compound	symmetry	method	average DOS within approximately ±0.2 eV of the Fermi level [states/eV per atom]	mean magnitude of the group velocity on the Fermi surface [10⁵ m/s]	ħω_p (directional average) [eV]	in-plane Drude plasma frequency [eV]	ħω_p,c [eV]	direction-averaged resistivity scaling figure of merit (ρ0λ) [10⁻¹⁶ Ω m²]
NiCu2	P-3m1	GGA-PBEsol	0.598	4.712	6.018	6.171	5.700	7.123